[HSE06@PBE] paraelectric LiNbO3 (R-3c, No. 167), +3% axial strain in the [1-100] direction: calculated E_gap = 4.46 eV; vs observed: unstrained LiNbO3 (R3c): optical gap = 3.8 eV (single crystal, onset of fundamental absorption, approximate)
[hybrid DFT (HSE06)] Zr3Si5C8 (P3m1, No. 156), -1% axial strain in the [0001] direction: calculated E_gap = 1.55 eV